## solid C6H17BClN (SMILES CC[N+]([BH2-]Cl)(CC)CC), crystallizing as discrete molecules in P21, with Z = 2 for the primitive cell
rev-vdW-DF2 results
remark: this method missed its lab check on differences between like compounds; probably too high, as the crystal has no thermal expansion or disorder
sublimation entropy at 298 K and 1 bar: 208 J/(mol K)